Simulation summary

TlHS (P-1) / HSE06+D3(BJ) / highest zone-centre vibration of the computed cell: 4278 cm⁻¹
RbKAgNbO4 (I-4) / r2SCAN / highest zone-centre vibration of the computed cell: 812.9 cm⁻¹
Pb$_{2}$Sn$_{2}$SeS$_{2}$Te (Pmmm, #47) / r2SCAN / highest zone-centre vibration of the computed cell: 215.9 cm⁻¹
Cu2Al2SO3 (Pm) / r2SCAN / highest zone-centre vibration of the computed cell: 675.8 cm⁻¹
CsKAuSb (Ama2, #40) / r2SCAN / highest zone-centre vibration of the computed cell: 173.8 cm⁻¹
CdAlSbO (Cm, #8) / MACE-MPA-0 (machine-learned potential) / highest zone-centre vibration of the computed cell: 681.2 cm⁻¹
LaY$_{3}$Pd$_{4}$O$_{10}$ (Pm, #6) / r2SCAN / highest zone-centre vibration of the computed cell: 611.5 cm⁻¹ / energy of mixing from La2Pd2O5 and Y2Pd2O5 in the P42/m structure: 6.393 meV/atom
ordered GaP$_{0.5}$Sb$_{0.5}$ (I-42d, #122) / r2SCAN / highest zone-centre vibration of the computed cell: 355.4 cm⁻¹
wurtzite ZnSe (P63mc) / PBEsol / highest zone-centre vibration of the computed cell: 224.4 cm⁻¹
SnGeSi6 (Cm) / GFN1-xTB (tight binding) / highest zone-centre vibration of the computed cell: 472.2 cm⁻¹ / energy of mixing from SnSi3 and GeSi3 in the C2/m structure: -35.36 meV/atom
ordered In$_{0.25}$Ga$_{0.75}$As (Pm, #6) / PBEsol / highest zone-centre vibration of the computed cell: 260.6 cm⁻¹
nickel digermanide (NiGe$_{2}$) (Fm-3m, #225) / HISS / highest zone-centre vibration of the computed cell: 249.4 cm⁻¹
Cs$_{2}$H$_{2}$TeSe (P1, #1) / SevenNet-0+D3(BJ) (machine-learned potential) / highest zone-centre vibration of the computed cell: 2369 cm⁻¹
CsAuZnTe2 (Cmme) / r2SCAN+D3(BJ)-ATM / highest zone-centre vibration of the computed cell: 192.3 cm⁻¹
magnesium oxide (MgO) (P4$_{2}$/mnm, #136) / PBEsol / highest zone-centre vibration of the computed cell: 602.9 cm⁻¹
beryllium sulfide (BeS) (P4/nmm, #129) / PET-OMAD-S+D3(BJ) (machine-learned potential) / highest zone-centre vibration of the computed cell: 698.6 cm⁻¹
KBaI$_{3}$ (Cmcm, #63) / PET-OMat-S (machine-learned potential) / highest zone-centre vibration of the computed cell: 107.5 cm⁻¹
germanium-II / GFN1-xTB (tight binding) / highest zone-centre vibration of the computed cell: 106.8 cm⁻¹
elpasolite Na$_{2}$LiAlH$_{6}$ / PBEsol / highest zone-centre vibration of the computed cell: 1643 cm⁻¹
NiPbO3 (R-3) / HSE06 (remark: doubtful: it relaxed to a cell whose proportions differ from the given one's by over 8%) / highest zone-centre vibration of the computed cell: 717.9 cm⁻¹
CuAuCdGeS$_{3}$Te (P1, #1) / PBEsol / highest zone-centre vibration of the computed cell: 348.4 cm⁻¹ / energy of mixing from Cu2CdGeS3Te and Au2CdGeS3Te in the Cm structure: 0.012 meV/atom
Ba3SrAg4Se6 (Cm) / PBEsol / highest zone-centre vibration of the computed cell: 174.3 cm⁻¹ / energy of mixing from Ba2Ag2Se3 and Sr2Ag2Se3 in the C2/m structure: -6.284 meV/atom
Ge2PtSe3S3 (Cm) / rVV10 / highest zone-centre vibration of the computed cell: 310.9 cm⁻¹ / energy of mixing from Ge2PtS6 and Ge2PtSe6 in the C2/m structure: 17.59 meV/atom
Mn$_{2}$AgAl$_{3}$ (P4/mmm, #123) / PET-OMat-S (machine-learned potential) / highest zone-centre vibration of the computed cell: 344.4 cm⁻¹